Computed values

amorphous HfO2 with 6.7 OH per nm², reaction Hf(NMe2)4 → HfC8H24N4(H)* (in which the surface's O-H bond parts, with what it took from the surface in brackets; Hf(NMe2)4 = tetrakis(dimethylamido)hafnium) at a full inhibitor layer of 1,2-ethanedithiol (bound by ethanedithiol + OH* → C2H5S2* + H2O; 3.3 per nm²), 1.19 nm² cell; r2SCAN+rVV10 (remark: one patch of a glass that a learned potential made); transition-state N–H distance (reacting atoms) 1.41 angstrom; transition-state O–H distance (reacting atoms) 1.18 angstrom